Within PBEsol, the (100) surface plane of In3Ga2AlP6 in C2, monoclinic (12.0 Å slab) is found to have an IP of 5.39 eV.

The (11-20) surface plane of CdInAlO4 in R3m, rhombohedral (6.6 Å slab) was studied in PBE+D3, where its IP equals 6.16 eV.